1. niobium(IV) carbide (space group P4/mmm): r²SCAN theoretical density 7.53 g/cc, signed distance to the hull of all other phases (positive above) 291 meV/atom, atomization energy per atom 7.36 eV/atom, density of states at the Fermi energy 0.42 per eV per atom; vs experiment: NbC (NaCl type, Fm-3m): cohesive energy = 8.25 eV per atom; NbC (face-centred cubic, Fm-3m): density = 7.85 g/cm³
2. Ti<sub>27</sub>S<sub>52</sub> (space group C2): r2SCAN+rVV10 theoretical density 3.14 g/cc, signed distance to the hull of all other phases (positive above) 17 meV/atom, atomization energy per atom 5.22 eV/atom, density of states at the Fermi energy 0.39 per eV per atom
3. Hf<sub>2</sub>(O<sub>2</sub>)(PO<sub>4</sub>)<sub>2</sub> (space group Cmce): r²SCAN theoretical density 5.62 g/cc, signed distance to the hull of all other phases (positive above) 60 meV/atom, atomization energy per atom 6.26 eV/atom
4. Dy<sub>2</sub>NCl<sub>3</sub> (space group Pbcn): r2SCAN+rVV10 theoretical density 5.77 g/cc, signed distance to the hull of all other phases (positive above) -29 meV/atom
5. Ag<sub>7</sub>NiAl<sub>7</sub>HfTe<sub>16</sub> (space group P2): HSEsol theoretical density 5.69 g/cc
6. Ra<sub>5</sub>Hg<sub>3</sub>Sb (space group Cmmm): r2SCAN+rVV10 theoretical density 8.19 g/cc, signed distance to the hull of all other phases (positive above) 55 meV/atom, atomization energy per atom 2.11 eV/atom, density of states at the Fermi energy 0.58 per eV per atom
7. ErPt<sub>2</sub>Al<sub>3</sub> (space group P6/mmm): r²SCAN theoretical density 10.20 g/cc, signed distance to the hull of all other phases (positive above) -20 meV/atom, density of states at the Fermi energy 0.30 per eV per atom
8. Y4Pt9Al24 (space group P-1): r²SCAN theoretical density 7.33 g/cc, signed distance to the hull of all other phases (positive above) -56 meV/atom, atomization energy per atom 5.15 eV/atom, density of states at the Fermi energy 0.19 per eV per atom
9. Ir15O2 (space group P-3): r²SCAN theoretical density 19.46 g/cc, signed distance to the hull of all other phases (positive above) 292 meV/atom, atomization energy per atom 6.50 eV/atom, density of states at the Fermi energy 0.72 per eV per atom
10. ordered GaSb<sub>0.125</sub>As<sub>0.875</sub> (space group P-42m): r²SCAN theoretical density 5.32 g/cc, atomization energy per atom 3.25 eV/atom
11. Mo<sub>3</sub>Sb (space group Pm-3n): r²SCAN theoretical density 10.31 g/cc, signed distance to the hull of all other phases (positive above) 107 meV/atom, atomization energy per atom 4.74 eV/atom, density of states at the Fermi energy 0.58 per eV per atom
12. B<sub>24</sub>SbAs<sub>23</sub> (space group P31m): r2SCAN+rVV10 theoretical density 5.29 g/cc, signed distance to the hull of all other phases (positive above) 44 meV/atom, atomization energy per atom 4.76 eV/atom